ordered Sc0.6Ga0.2Al0.2N (R3m) by r²SCAN (remark: doubtful) -> electron effective mass 1.74 m₀
Sr2LuPO6 (Fm-3m) by AM05 -> electron effective mass 0.57 m₀
InAl2P2Sb (Imm2) by MN15-L -> electron effective mass 0.33 m₀
Sr4H5F3 (P-43m) by GLLB-SC -> electron effective mass 1.02 m₀
Cd4ZnTe5 (R3m) by r²SCAN -> electron effective mass 0.10 m₀
Sr2PI (P-3m1) by PBEsol -> electron effective mass 0.61 m₀
KCaI2Br (P1) by r2SCAN+rVV10 -> electron effective mass 0.34 m₀
Hf2ZrS2Se4 (C2/m) by r2SCAN+D3(BJ) (remark: doubtful) -> electron effective mass 0.53 m₀
MgGa2Se2Te2 (P1) by LDA -> electron effective mass 0.15 m₀
ordered Si0.5Ge0.5SSe (Imma) by LDA -> electron effective mass 0.28 m₀
NaZnCdAlSe3S (P1) by HSE06 -> electron effective mass 0.19 m₀
CsHSe (I4mm) by GLLB-SC -> electron effective mass 0.47 m₀
Ga2AlPAs2 (P3m1) by PBEsol -> electron effective mass 0.07 m₀
HgHfI6 (R-3) by PBEsol -> electron effective mass 1.11 m₀
MgSc2HfO6 (R3) by r²SCAN (remark: doubtful) -> electron effective mass 2.32 m₀
Ba2La2O2SeS2 (C2/m) by HSE06 -> electron effective mass 0.70 m₀
In2AsPSe6Te2 (P1) by vdW-DF-cx -> electron effective mass 0.87 m₀
Sb2OSSe (C2/m) by HSE06+D3(BJ) -> electron effective mass 0.22 m₀
Cs2SnCl5Br (I4mm) by LDA -> electron effective mass 0.51 m₀
MgLi2SiSe4 (I-42m) by PBEsol -> electron effective mass 0.23 m₀
Li4CuNF2 (Immm) by AK13 -> electron effective mass 0.54 m₀
LuSc2InN4 (P4/mmm) by r²SCAN -> electron effective mass 0.14 m₀
Hf3SSe5 (R3) by LDA -> electron effective mass 0.44 m₀
KNa5O2S (Cm) by r²SCAN -> electron effective mass 0.35 m₀